r2SCAN predicts that PtGeSb2TeSe4 (Cm) has a Pt-site bond length averaged over the 6 nearest neighbours of 2.695 angstrom. rev-vdW-DF2 gives Pt4S3Se4Te (Pm) a Pt-site bond length averaged over the 6 nearest neighbours of 2.775 angstrom.